First-principles data

formula	theory	remark	E(2-/-) - E_VBM [eV]	E_CBM - E(2-/-) [eV]	(-1/-2) charge transition level relative to the vacuum level [eV]
adatom of S on free-standing puckered monolayer GeS	rev-vdW-DF2	the same atoms are lower as another defect; such values missed their lab check	1.80	-0.15	-3.35
vacancy of W beside an adatom of H in free-standing monolayer 2H-WS2	r2SCAN+rVV10	such values missed their lab check	2.17	-0.20	-3.78